{"compound": "Se adatom on free-standing monolayer 2H-MoTe2", "method": "HSE06", "remark": "such sites, shapes and spins missed their lab check", "overall spin moment when the charge is 0 [μB]": 0.0, "shortest Se–Te interatomic distance at charge 0 [Å]": 2.40, "out-of-plane height of Se above the monolayer's outer atomic plane in the 0 charge state [Å]": 2.24, "atomic charge of Se by Bader partitioning, total charge 0 [e]": -0.49, "shortest Se–Te interatomic distance at charge -1 [Å]": 2.42, "out-of-plane height of Se above the monolayer's outer atomic plane in the -1 charge state [Å]": 2.19}
{"compound": "β-Si3N4(0001) with 6.0 NH2 and 6.0 NH per nm²", "system": "band of the N-H stretch of hydrogen-bonded NH bonded to two Si (one mode per cell) at the reacting site after the step N-HfCl3* + NH3 → N-HfCl2(NH2)* + HCl (earlier: HfCl4 binds at N-H and loses Cl as HCl), 1.5 nm² cell", "method": "PBEsol", "remark": "not checked against measurements; the product may have lower forms; rough, from few k-points", "infrared intensity per cell, sum of the two in-plane polarizations [km/mol]": 1700}
{"compound": "solid B3N3H6 (SMILES B1NBNBN1)", "system": "molecular crystal, P43212, Z = 4 (primitive cell)", "method": "rev-vdW-DF2", "ρ [g/cc]": 1.180, "lattice constant a [Å]": 5.289, "lattice constant c [Å]": 16.204, "wavenumber of the lowest-lying optical phonon at the Brillouin zone center [cm-1]": 44}
{"compound": "1,3-cyclohexadiene adsorbed on hydroxylated α-Al2O3(0001), with 15.3 bridging OH per nm²", "system": "intact molecule, surface coverage 0.73 nm^-2", "method": "r²SCAN+rVV10", "minimum non-bonding separation of adsorbate C from surface H [Å]": 2.37}
{"compound": "amorphous InGaZnO4 generated with a cooling rate of 270 K/ps", "system": "Ga atom (bonded to 4 O at 1.81 to 1.90 Å), defect-free, melt-quenched sample 6", "method": "r2SCAN", "remark": "such values missed their lab check; a learned potential made the glass", "⁷¹Ga quadrupole coupling constant (C_Q) [MHz]": -12.3, "electric field gradient asymmetry parameter": 0.30}
{"compound": "the aqueous equilibrium [Ni(H2O)6]²⁺ + C2H3N3 ⇌ [Ni(C2H3N3)(H2O)5]²⁺ + H2O", "system": "ligand, in any protonation state: 1,2,4-triazole", "method": "PBE0-D3(BJ)/SMD//B3LYP-D4 with 12 explicit outer waters", "remark": "the same calculation in ωB97M-V/SMD missed its lab check; the method's mean absolute error on like measurements is 2.2 log units", "log K for binding at 25 °C": 4.7}
{"compound": "reaction GaH(OH)2(g) → GaH(OH)(g) + OH(g)", "method": "B2GP-PLYP-D3(BJ)//ωB97X-D3(BJ)", "remark": "not checked against measurements", "bond dissociation energy D_0 [eV]": 4.49}
{"compound": "the reaction TiI2* → TiI* + I* on Si-terminated C54-TiSi2(111)", "method": "optB88-vdW//rev-vdW-DF2", "remark": "the same calculation in rev-vdW-DF2 missed its lab check", "ETS − EIS, with the adsorbed reactant as initial state [eV]": 0.24}
{"compound": "quartz-type germanium dioxide", "system": "F-vacancy pair (F(O)–V(Ge)), lowest-energy structure taken separately for each charge", "method": "DD-r²SCAN", "remark": "the supercell may bias an open shell's anisotropy; not checked against measurements", "formation energy sensitivity to equibiaxial tensile strain in the (001) plane for the defect with charge 0, ∂E_form/∂ε [meV/%]": 86, "strain derivative of the defect formation energy for uniaxial stress along [100] (tensile strain positive), charge state 0, minimum over defect orientations [meV/%]": -21, "strain sensitivity of the defect formation energy under [100] uniaxial tensile stress, signed maximum over orientations (q = 0) [meV/%]": 121}
{"compound": "Cu_i in amorphous Ta75Si25", "system": "geometry-optimized from the largest cavities, site average", "method": "PBEsol on r²SCAN geometries", "remark": "not checked against measurements; a learned potential made the glass", "solution energy relative to bulk Cu [eV]": 0.71}
{"compound": "substitutional Zn atom in the top layer of Nb(110)", "method": "r²SCAN+rVV10 on rescaled rev-vdW-DF2 geometries", "remark": "the same calculation in rev-vdW-DF2 missed its lab check on pure metals", "substitution energy of Zn for Nb relative to bulk Zn and bulk Nb [eV]": -0.48, "E_seg (vs. equivalent site 4.6 Å deep, negative when this site is preferred) [eV]": -0.43}
{"compound": "Ag", "space_group": "Fm-3m", "system": "1/2⟨110⟩ edge dislocation, Burgers vector 1/2⟨110⟩, line along ⟨112⟩, glide plane (111), dipole array with cores 25 Å apart", "method": "RPBE on PBEsol geometries", "remark": "not checked against measurements", "dislocation line energy (core + elastic) [eV/Å]": 0.328}
{"compound": "self-trapped holes (a peroxide at charge +2) in amorphous In-Ga-Zn oxide (In:Ga:Zn = 2:1:1)", "system": "on atoms within a few Å of an O site at the top of the valence band, originally bonded to Zn at 1.92 Å, Zn at 1.98 Å, Zn at 2.09 Å, In at 2.13 Å, Fermi level at the conduction band minimum, against the perfect film", "method": "DD-PBE0", "remark": "a learned potential made the glass; not checked against measurements, and a related check on crystals missed; a single hole may be bound too weakly; one site in one model", "formation energy in charge state +1 [eV]": 2.23}
{"compound": "clean (-111) surface of monoclinic HfO2", "system": "ordered monolayer of the thiol C12H26S (R-SH → RS* + H*, R = dodecyl, H* on a surface anion), packing density 2.29 molecules/nm², 1 per supercell", "method": "optB88-vdW on rev-vdW-DF2 geometries", "remark": "not checked against measurements", "per-molecule reaction energy ΔEr (from the uncoated surface and gaseous reactant, ΔEr < 0 favorable) [eV]": -2.89}
{"compound": "anatase titanium dioxide", "system": "substitutional Fe on the Ti site (Fe(Ti))", "method": "DD-RSH-CAM", "distance between Fe and its nearest neighbor O in the +2 charge state [Å]": 1.96, "Fe dopant offset from the lattice site at q = +2 [Å]": 0.02, "distance between Fe and its nearest neighbor O in the +1 charge state [Å]": 1.90, "Fe dopant offset from the lattice site at q = +1 [Å]": 0.13, "distance between Fe and its nearest neighbor O in the 0 charge state [Å]": 1.97, "Fe dopant offset from the lattice site at q = 0 [Å]": 0.04}
{"compound": "L21 LaAg2In", "system": "at the r2SCAN equilibrium geometry", "method": "PBEsol + Boltzmann transport with a constant relaxation time", "remark": "the same calculation in r2SCAN missed its lab check on Hall coefficients for a constant mean free path; the lattice has imaginary phonons at 295 K in one or more functionals", "ordinary low-field Hall coefficient RH at 295 K (negative for electrons) [×10⁻¹⁰ m³/C]": 0.230}